Computed values

Crystal; Space group; Functional; Result; measured
CuAg4I5; C2/m; r²SCAN+rVV10; frequency of the softest of the zone-centre optic and cell-doubling modes from r2SCAN with van der Waals interactions 14 cm⁻¹; -
V3B2; P4/mbm; r²SCAN; formation energy per atom -0.80 eV/atom; formation enthalpy -303.76 kJ/mol (298 K)